First-principles data

Formula & Space group & System & Functional & Remark & Theoretical E$_{CBM}$ − E$_{VBM}$ of the bands used [eV] \\
\hline
magnesium thiogallate & No. 166 & temperature: 300, carriers: electrons, doping: 19 & r²SCAN's bands with HSE06's correction to the gap (without spin-orbit coupling) & - & 2.29 \\
neodymium gallate & No. 62 & temperature: 300, carriers: electrons, doping: 19 & r²SCAN's bands with HSE06's correction to the gap (without spin-orbit coupling) & 4f levels left out & 5.55 \\
yttrium indium oxide & No. 185 & temperature: 300, carriers: electrons, doping: 19 & r²SCAN's bands with HSE06's correction to the gap (without spin-orbit coupling) & - & 3.56 \\